Computed values

BEEF-vdW run on MgCuO2 [Cmme], Li at the Cu position, sublattice concentration 1/8 (remark: doubtful: it includes the strain energy of another functional's geometry) finished: ΔE_sub = -2.61 eV
LDA run on Zn2SiO4 [I-42d], Pt substituting for Zn, 1 in 8 (remark: doubtful: it includes the strain energy of another functional's geometry) finished: ΔE_sub = 5.57 eV
vdW-DF-C09 run on calcium selenite (CaSeO3) [P2_1/c], P at the O position (site 2 of 3), sublattice concentration 1/24 (remark: doubtful: it includes the strain energy of another functional's geometry) finished: ΔE_sub = 5.60 eV
optB86b-vdW run on zinc blende indium monoarsenide, Hg at the In position, sublattice concentration 1/16 (remark: doubtful: it includes the strain energy of another functional's geometry) finished: ΔE_sub = 1.12 eV
r²SCAN+D3(BJ) run on Sb2STe2 [R-3m], Ge at the Sb position, sublattice concentration 1/14 finished: ΔE_sub = 0.56 eV
PET-OMAD-S (machine-learned potential) run on V3Te [Pm-3n], I at the Te position, sublattice concentration 1/8 finished: ΔE_sub = 1.85 eV
PET-OMat-S (machine-learned potential) run on Co3Si [P6_3/mmc], Al at the Si position, sublattice concentration 1/6 finished: ΔE_sub = 0.37 eV
PET-OMat-S (machine-learned potential) run on 211 MAX phase Nb2AlC, Hg at the Al position, sublattice concentration 1/8 finished: ΔE_sub = 1.04 eV